monoclinic InSbSe (Pm), two-dimensional (2D) nanosheet, thickness 1 layer by r2SCAN+rVV10 (remark: doubtful) => conduction band minimum below the vacuum level 3.69 eV
orthorhombic MgCdSSe (Pmn21), (1 0 0) surface, 4.2 Å thin film by DFT (PBEsol) => conduction band minimum below the vacuum level 3.54 eV
monoclinic Sr2Ag2ZrS5 (C2/m), (0 1 0) surface, 3.9 Å thin film by r2SCAN meta-GGA => conduction band minimum below the vacuum level 2.94 eV
rhombohedral MgHg2ZnS4 (R3m), (11-20) surface, 8.0 Å thin film by AM05 => conduction band minimum below the vacuum level 4.04 eV
monoclinic lanthanum orthoantimonate (C2/c), (0 0 1) surface, 10.2 Å thin film by r2SCAN meta-GGA => conduction band minimum below the vacuum level 3.23 eV
MgTeMoO6, Ta_Mo in a sheet, 1 in every 4 substituted by HSEsol => conduction band minimum below the vacuum level 7.60 eV
orthorhombic-I hafnium dioxide (Pbca), (0 1 0) surface, 10.0 Å thin film by HSE06 hybrid DFT => conduction band minimum below the vacuum level 2.75 eV [expt.: HfO2 (phase not stated): electron affinity 2.7 eV]
NaLaTiO4 (P4/nmm), (100) surface, 5.6 Å film by DFT (PBEsol) => conduction band minimum below the vacuum level 2.18 eV
Ga2GeS (I-42d), (110) surface, 11.9 Å film by PBEsol+D3 => conduction band minimum below the vacuum level 3.91 eV
Ga5N2P2Sb (R3m), (11-20) surface, 3.6 Å film by HSE06 hybrid DFT (remark: doubtful: this k-mesh is coarse for a metal) => conduction band minimum below the vacuum level 3.17 eV
orthorhombic AgNi2GaF8 (Cmmm), (0 1 0) surface, 10.1 Å thin film by DFT (PBEsol) => conduction band minimum below the vacuum level 5.86 eV
WO2Cl2 (Cc), sheet, 3 layers by rVV10 => conduction band minimum below the vacuum level 6.00 eV